With DD-RSH-CAM, we obtain for a Ru_Ga center in zinc-blende gallium monoarsenide (space group No. 216) a shortest Ru–As separation, defect charge +1 of 2.36 angstrom, a Ru displacement from the ideal lattice site, charge state +1 of 0.09 angstrom, a shortest Ru–As separation, defect charge 0 of 2.37 angstrom, a Ru displacement from the ideal lattice site, charge state 0 of 0.06 angstrom, a shortest Ru–As separation, defect charge -1 of 2.34 angstrom and a Ru displacement from the ideal lattice site, charge state -1 of 0.27 angstrom.
Calculations on a Ru_Ga center in CuAu-I Ga0.5Al0.5As (an ordered alloy) with DFT (r2SCAN) yield a shortest Ru–As separation, defect charge -2 of 2.43 angstrom and a Ru displacement from the ideal lattice site, charge state -2 of 0.01 angstrom.
With DD-RSH-CAM, we obtain for a Ru_B center in cubic boron monoarsenide (space group No. 216) a shortest Ru–As separation, defect charge 0 of 2.25 angstrom, a Ru displacement from the ideal lattice site, charge state 0 of 0.11 angstrom, a shortest Ru–As separation, defect charge -1 of 2.22 angstrom and a Ru displacement from the ideal lattice site, charge state -1 of 0.35 angstrom.
Calculations on a Ru_i center in diarsenic triselenide (As2Se3) (space group No. 12) with r²SCAN+rVV10 (remark: this charge state isn't settled) yield a shortest Ru–As separation, defect charge -2 of 2.35 angstrom and a shortest Ru–As separation, defect charge -4 of 2.25 angstrom.